Simulation summary

Within r2SCAN+U and HSE06, barium manganese tantalum oxide (Ba4MnTaO8) [Cmmm] is found to have a highest LO frequency of the IR-active modes of 635 cm⁻¹. red copper oxide [I41/amd] was studied in r2SCAN, where its highest LO frequency of the IR-active modes equals 662 cm⁻¹. Within r2SCAN+U and HSE06, zinc nickel fluoride (ZnNiF4) [Cmmm] is found to have a highest LO frequency of the IR-active modes of 535 cm⁻¹. Within r2SCAN, copper zirconium selenide (Cu2ZrSe3) [C2/m] is found to have a highest LO frequency of the IR-active modes of 281 cm⁻¹. C8H6CdClN3O3S [P21] was studied in r2SCAN and r2SCAN+rVV10, where its highest LO frequency of the IR-active modes equals 3219 cm⁻¹. Within r2SCAN, aluminum(III) oxide [C2/m] is found to have a highest LO frequency of the IR-active modes of 970 cm⁻¹. Within r2SCAN and r2SCAN+rVV10, potassium chloropalladite [P4/mmm] is found to have a highest LO frequency of the IR-active modes of 338 cm⁻¹. Sr6YSc(BO3)6 [R-3] was studied in r2SCAN, where its highest LO frequency of the IR-active modes equals 1355 cm⁻¹. lanthanum thorium sulfide (La2ThS5) [Pnma] was studied in r2SCAN, where its highest LO frequency of the IR-active modes equals 337 cm⁻¹. Within r2SCAN, holmium molybdenum boride (HoMoB4) [Pbam] is found to have a highest LO frequency of the IR-active modes of 845 cm⁻¹. Within r2SCAN, Sr3SiO5 [I4/mcm] is found to have a highest LO frequency of the IR-active modes of 1005 cm⁻¹. Within r2SCAN, potassium lutetium vanadium oxide (K3LuV2O8) [P-3m1] is found to have a highest LO frequency of the IR-active modes of 1011 cm⁻¹. silver magnesium fluoride (Ag6MgF8) [R-3] was studied in r2SCAN, where its highest LO frequency of the IR-active modes equals 472 cm⁻¹. gadolinium gallium oxide (Gd3GaO6) [Cmc21] was studied in r2SCAN and HSE06, where its highest LO frequency of the IR-active modes equals 679 cm⁻¹. copper palladium fluoride (CuPdF4) [P21/c] was studied in r2SCAN and HSE06, where its highest LO frequency of the IR-active modes equals 626 cm⁻¹. Within r2SCAN, Mg15ZnO16 [P4/mmm] is found to have a highest LO frequency of the IR-active modes of 711 cm⁻¹.